Calculated properties

Calculations on As1 La1 O1 Se2 (P4/nmm) with r2SCAN+rVV10 shifted to the HSE06 gap yield an ordinary index n$_{o}$ at 589 nm (E ⊥ c) of 1.15 and a n$_{c}$(589 nm) of 3.06.
Calculations on Rh1 Ti1 (Cmcm) with r²SCAN yield a ρλ product along the least favorable axis of 77.6 ×10⁻¹⁶ Ω m².
Calculations on Ca2 Ir2 Sn3 (C2/m) with r²SCAN yield a density of electronic states at ε$_{F}$ of 0.36 per eV per atom.
With r²SCAN, we obtain for Ga1 P3 Pt7 Sr2 (I$\bar{4}$m2) a bulk modulus K of 156 GPa.
Calculations on Au10 Ba1 In2 (Fmmm) with r²SCAN yield an occupation n_5p per Ba atom of 6.0, a normalized first moment of the occupied Ba 5p projected density of states about E$_{F}$ of -13.62 eV, an occupation n_5d per Au atom of 9.7, a normalized first moment of the occupied Au 5d projected density of states about E$_{F}$ of -4.41 eV, an occupation n_5s per In atom of 1.2 and a normalized first moment of the occupied In 5s projected density of states about E$_{F}$ of -6.67 eV.
With r²SCAN, we obtain for CaAu6Al4 (P-6m2) a density of electronic states at ε$_{F}$ of 0.31 per eV per atom.
Calculations on Y3IrO6 (R-3) with r²SCAN yield an effective hole mass parallel to the ab plane of 7.8 m0 and a hole effective mass along the c axis of 10 m0.
With r2SCAN+rVV10 shifted to the HSE06 gap, we obtain for S3 Si1 Sn1 (P2$_{1}$/c) a n(0) of 2.58, a high-frequency dielectric constant of 6.65, a refractive index n (λ = 589 nm) of 2.79, a long-wavelength birefringence of 0.167, a double refraction for 589 nm light of 0.289 and a direct absorption edge (α = 1 μm⁻¹) of 2.60 eV.
With r²SCAN, we obtain for Ru2PdGa3 (P4/mmm) a reflectance trough wavelength of 700 nm and a dip reflectivity R$_{dip}$ of 37 %.
With r²SCAN, we obtain for Ge1 P4 Y5 (I4/m) a plasma frequency ω$_{p}$ of 2.87 eV, a r.m.s. Fermi speed of 4.41 ×10⁵ m/s, a bulk resistivity × electron mean free path of 29.0 ×10⁻¹⁶ Ω m², a lowest free-carrier plasma energy of 2.54 eV, a largest intraband plasma frequency of 3.42 eV and a ρλ product along the best axis of 19.8 ×10⁻¹⁶ Ω m².
Calculations on Co3 Ge2 Zr1 (C2/m) with r²SCAN yield an average QTAIM charge of Zr of 1.67 e, an average QTAIM charge of Co of -0.25 e and an average QTAIM charge of Ge of -0.45 e.
With r²SCAN, we obtain for Ba2Ge (Pnma) a C44 of 9.9 GPa, a C55 of 13.7 GPa and a C66 of 18.1 GPa.
Calculations on Cd2OS (Pnma) with HSE yield a theoretical electronic band gap of 1.14 eV.
Calculations on C10H9CdNO8 (P-1) with r2SCAN+rVV10 yield an in-plane electron mass of 26 m0, a DOS effective mass m$_{d}$* of the conduction band of 13 m0, an effective density of states for electrons at T = 300 K of 1.1e+21 cm⁻³, an energy difference between the first and second conduction bands of 0.03 eV, a hole effective mass of 39 m0 and an effective hole mass for density of states calculations of 19 m0.
With r²SCAN, we obtain for Hf2RuAl3 (R-3m) an ε′(633 nm) of -3.8 and an ε$_{2}$ at 633 nm of 19.
Calculations on MgPd6Si4 (P-6m2) with r²SCAN yield a Pd–Si nearest-neighbor distance of 2.40 angstrom and a Mg–Si nearest-neighbor distance of 2.95 angstrom.